Formula & System & Functional & Remark & Bader electron transfer ΔN (defect → bottom-electrode atoms) & Penetration of the moved O beyond the electrode's first metal layer [Å] \\
\hline
a shorted capacitor of polar (Pca21) Hf0.5Zr0.5O2 (001) between W(110) electrodes & 8 cation planes thick, ordered alloy, bcc W strained to fit the film, abrupt single-domain model, polarization counted from cubic fluorite, polarized from bottom to top, with one O moved from the film's outermost layer into the electrode at the bottom interface, one per 79 Å², neutral cell & r²SCAN+rVV10 & not checked against measurements & -0.18 & 0.65 \\